DFT results

| formula | symmetry | method | result |
|---|---|---|---|
| Tl3Y(PO4)2 | P-3m1, #164 | r2SCAN | E above hull 48 meV atom⁻¹; atomisation energy per atom 5.17 eV per atom; crystal density 6.54 g/cm^3; formation energy per atom including spin-orbit coupling -2.287 eV per atom |
| NiCoCrO4 | P41, #76 | r²SCAN+U shifted to the HSE06 gap | direct absorption onset at α = 1 μm⁻¹ 3.28 eV; theoretical blueshift of the absorption onset from the bandgap 0.12 eV; direct absorption onset at α = 10 μm⁻¹ 3.67 eV; α at 589 nm (direct transitions only) 0.00 per μm; ideal solar cell efficiency for a 0.5 μm thick absorber with direct absorption only 2.3 % |
| Sr2Au2Ga3 | C2/m, #12 | r2SCAN | density of electronic states at ε_F 0.32 per eV per atom |
| Ti2VTe4 | Cm, #8 | r2SCAN | average Bader charge of Ti 1.39 e; average Bader charge of V 1.09 e; average Bader charge of Te -0.97 e |